Calculated properties

With HSE06, we obtain for a (100)-oriented InAlBP3 surface [Pmn21, #31] (11.1 Å thick layer) an ionisation energy of 5.7 eV.

Calculations on the (100) surface of BaMgAu2Zn [I-4m2] (4.3 Å film) with r2SCAN yield an average nearest-neighbour interatomic distance of 2.732 Å, a height difference between the highest and lowest nuclei in the film of 2.989 Å and a shortest interatomic distance of 2.572 Å.